- SiC [P63mc], W on Si's site at the threading edge (a-type) dislocation, 4H polytype, Burgers vector 1/3⟨11-20⟩, line along [0001], glide plane (1-100), lowest core structure found, one defect per 10.1 Å of line: r2SCAN meta-GGA (remark: not checked against measurements) (+1/0) transition level above the bulk valence band maximum for the defect at the dislocation core 0.92 eV, (0/-1) transition level above the bulk valence band maximum for the defect at the dislocation core 1.27 eV, charge transition level ε(+2/+1) in the bulk, relative to the VBM 0.76 eV, charge transition level ε(+1/0) in the bulk, relative to the VBM 1.33 eV
- Si [Fd-3m], manganese interstitial at the extrinsic Frank partial, Burgers vector 1/3⟨111⟩, line along ⟨110⟩, fault plane (111), core structure: 5/7 ring, with every atom fourfold, one defect per 15.4 Å of line: r2SCAN meta-GGA (remark: not checked against measurements) (+1/0) transition level above the bulk valence band maximum for the defect at the dislocation core 0.27 eV, charge transition level ε(+2/+1) in the bulk, relative to the VBM 0.04 eV, charge transition level ε(+1/0) in the bulk, relative to the VBM 0.47 eV